Simulation summary

Calculations on orthorhombic SeSi [Cmc21, orthorhombic] with HSE06 with spin-orbit coupling yield a difference between the direct and fundamental band gaps (HSE06+SOC) of 0.12 eV and a SOC-induced band gap narrowing (HSE06) of 0.01 eV. With HSE06 with spin-orbit coupling, we obtain for orthorhombic Ag3AsSe4 [Pmn21, orthorhombic] a difference between the direct and fundamental band gaps (HSE06+SOC) of 0.02 eV and a SOC-induced band gap narrowing (HSE06) of 0.00 eV. Calculations on chalcopyrite AlLiTe2 with HSE06 with spin-orbit coupling yield a difference between the direct and fundamental band gaps (HSE06+SOC) of 0.00 eV and a SOC-induced band gap narrowing (HSE06) of 0.24 eV. With HSE06 with spin-orbit coupling, we obtain for Y2MgTe4 [Fd-3m] a difference between the direct and fundamental band gaps (HSE06+SOC) of 0.00 eV and a SOC-induced band gap narrowing (HSE06) of 0.31 eV. With HSE06 with spin-orbit coupling, we obtain for rhombohedral HgSeTeZn [R3m, rhombohedral] a difference between the direct and fundamental band gaps (HSE06+SOC) of 0.00 eV and a SOC-induced band gap narrowing (HSE06) of 0.23 eV. With HSE06 with spin-orbit coupling, we obtain for tetragonal Ga2Te5 [I4/m, tetragonal] a difference between the direct and fundamental band gaps (HSE06+SOC) of 0.04 eV and a SOC-induced band gap narrowing (HSE06) of 0.08 eV.